Computed values

clean anatase TiO2(101) surface, surface Ti atom (bonded to 5 O, and to O of the adsorbate; 0.8 Å below the adsorbate-free surface's top heavy atom) beside intact adsorbed O3, areal coverage of 0.86 per square nanometer by r²SCAN ΔSCF on r²SCAN+rVV10 geometries (remark: less sure for a transition metal in a compound) → core-level Ti 2p3/2 binding-energy shift (relative to the substrate's own line) -0.04 eV, initial-state part of the Ti 2p3/2 shift (relative to the substrate's own line) -0.25 eV, final-state (screening) part of the Ti 2p3/2 shift (relative to the substrate's own line) 0.21 eV
bare C54-phase TiSi2(001), surface Ti atom (bonded to 8 Si, and to Cl and Sn of the adsorbate; level with the adsorbate-free surface's top heavy atom; one of 2 alike) beside reacted SnCl4 (split into Cl2Sn (on Si and Ti) and 2 × Cl (on Ti)), areal coverage of 0.64 per square nanometer by r²SCAN ΔSCF on r²SCAN+rVV10 geometries (remark: its lab check passed, but had no case like this; the thin slab distorts; the surface is metastable, as it has a lower form; other products may be lower) → core-level Ti 2p3/2 binding-energy shift (relative to the substrate's own line) 0.80 eV, initial-state part of the Ti 2p3/2 shift (relative to the substrate's own line) 1.15 eV, final-state (screening) part of the Ti 2p3/2 shift (relative to the substrate's own line) -0.35 eV
Ge(100)-(2×1), with one OH and one H on each dimer, and every OH on the same side of the row, Ti atom (in C9H21O3Ti; bonded to 3 O, and to O of the surface) of the adsorbed product of the step O-H* + Ti(OiPr)4 → O-Ti(OiPr)3* + iPrOH, coverage 0.78 per nm² by HSE06 ΔSCF on r²SCAN+rVV10 geometries (remark: not checked against measurements; the product may have lower forms; less sure, as electrons probably drifted into a level that the hole pulls down; less sure for a transition metal in a compound) → core-level Ti 2p3/2 binding-energy shift (relative to Ti bonded to 4 O in gaseous Ti(OiPr)4) -0.80 eV
clean (100) surface of TiN, surface Ti atom (bonded to 5 N, and to Si of the adsorbate; level with the adsorbate-free surface's top heavy atom) beside the adsorbed product of the step SiH2I2 → SiH2I* + I*, areal coverage of 0.86 per square nanometer by RPBE ΔSCF on r²SCAN+rVV10 geometries (remark: its lab check passed, but had no case like this; the program warned about the relaxation's electronic state; the product may have lower forms) → core-level Ti 2p3/2 binding-energy shift (relative to the substrate's own line) 0.06 eV